{"formula": "Cd3SSe2", "sg": "R3", "case": "(0001) in-plane biaxial strain of +2%", "xc": "Stillinger-Weber (force field)", "total energy per atom referenced to zero strain [meV/atom]": 7.897, "average of the two in-plane principal stresses (tension taken as positive) [GPa]": 2.296}
{"formula": "ordered Ge1.5Si1.5N4", "sg": "P-6", "xc": "LDA", "calculated band gap Eg [eV]": 3.11}